Calculated properties

| Compound | Space group | Method | Bulk elastic modulus [GPa] |
|---|---|---|---|
| Ca3IrO6 | P21/c | r2SCAN | 130 |